DFT results

SnMnSrBaO6 [P3m1] / PBE (remark: doubtful: the cell and its end members may not have kept one structure) / mixing energy relative to Ba2MnSnO6 and Sr2MnSnO6 in the P-3m1 structure: 4.956 meV/atom